First-principles data

formula & space group & case & theory & remark & result \\
\hline
Fe6InGe6 & No. 191 & - & PBE & - & average volume per atom 14 Å³/atom \\
HfZrPdPtSi2 & No. 26 & +0.8% biaxial strain in the (010) plane & PBEsol & - & cell length a 3.897 Å; unit-cell parameter b 7.492 Å; c 6.604 Å; D_calc 10.81 g cm⁻³; mean nearest-neighbour (NN) spacing 2.561 Å; minimum first-shell distance around Pd 2.459 Å \\
Ta3SiC4 & P-43m & - & PET-OMAD-S (machine-learned potential) & without LO-TO splitting & highest Γ-point phonon frequency 731 cm⁻¹ \\
Mn2SeTe & No. 8 & - & PBEsol & - & average volume per atom 25 Å³/atom \\
Hf4CoCu & No. 12 & +1.5% uniaxial strain along [010] & PBE & - & longest Cu bond length in the first coordination shell 3.228 Å; mean transverse normal strain -0.497 % \\
Y2PtZn & No. 123 & - & SevenNet-l3i5 (machine-learned potential) & - & minimum optical phonon frequency ω_min at the Γ point (imaginary modes negative) 67.89 cm⁻¹ \\
Ga2AlN3 & No. 156 & P3m1 order with 17% unlike pairs & PET-OMat-S+D3(BJ) (machine-learned potential) & - & relative energy taking the P3m1 atomic ordering with 33% unlike-species pairs as zero -0.441 meV per atom \\
AlTaO4 & P-6m2 & - & PBE+D3(BJ) & doubtful & D(E) averaged from about 0.4 eV below to about 0.4 eV above EF 0.681 states/eV per atom \\
Ni6CSn2 & No. 189 & - & MACE-MPA-0 (machine-learned potential) & - & average volume per atom 12 Å³/atom \\
MgZnSe2 & No. 160 & - & PBE0@PBE & - & calculated energy gap 3.2 eV \\
B2 ZrIr & - & - & rVV10 & doubtful & D(E) averaged from about 0.2 eV below to about 0.2 eV above EF 1.078 states/eV per atom; average vF 4.849 10⁵ m/s \\
3C-SiC & - & +1% biaxial strain in the (111) plane & GFN1-xTB (tight binding) & - & total energy per atom referenced to zero strain 3.404 meV per atom; average in-plane normal stress (+ tensile, − compressive) 4.761 GPa \\
Cs6TiVO7 & No. 7 & - & PBE+U & - & max. atomic spin moment ms 0.950 μB \\
GdMn2Sb2 & No. 164 & - & MACE-MPA-0 (machine-learned potential) & - & formation energy from the elements -0.3 eV atom⁻¹ \\
Fe2V3NiO8 & No. 8 & - & r2SCAN & - & calculated Eg sampled on the k-grid (possibly larger than the full-zone gap, set to 0 when less than 0.1 eV) 0.00 eV \\
Ta4WZrC6 & No. 156 & - & PBEsol & - & average volume per atom 11 Å³/atom \\